[r²SCAN] LaFeNi3Cu [P-6m2]: shortest Fe–Ni distance = 2.44 Å, shortest Ni–Cu distance = 2.44 Å, shortest La–Fe distance = 2.95 Å
[r2SCAN+rVV10] NiPaSn2S5 [#36]: shortest Ni–S distance = 2.25 Å, shortest Pa–S distance = 2.62 Å, shortest Sn–S distance = 2.62 Å
[r2SCAN+rVV10] CeYO2I2 [P4mm]: shortest Y–O distance = 2.26 Å, shortest Ce–O distance = 2.34 Å, shortest Y–I distance = 3.40 Å, shortest Ce–I distance = 3.41 Å
[r²SCAN] Lu2W3O12 [Pbcn]: shortest W–O distance = 1.77 Å, shortest Lu–O distance = 2.18 Å
[r2SCAN+rVV10] KCuPuSeS2 [#11]: shortest Cu–S distance = 2.32 Å, shortest Cu–Se distance = 2.45 Å, shortest Pu–S distance = 2.69 Å, shortest K–S distance = 3.21 Å
[r2SCAN+U+rVV10] Cs2VCl3F [Immm]: shortest V–F distance = 2.13 Å, shortest V–Cl distance = 2.52 Å, shortest Cs–Cl distance = 3.33 Å
[r2SCAN+rVV10] MFM-300(Sc) (C16H8O10Sc2): shortest H–O distance = 0.96 Å, shortest H–C distance = 1.08 Å, shortest C–O distance = 1.26 Å, C–C nearest-neighbor distance = 1.39 Å, shortest Sc–O distance = 2.08 Å
[r2SCAN+U+rVV10] KMgMnCl5 [C2/c]: shortest Mn–Cl distance = 2.36 Å, shortest Mg–Cl distance = 2.42 Å, shortest K–Cl distance = 3.07 Å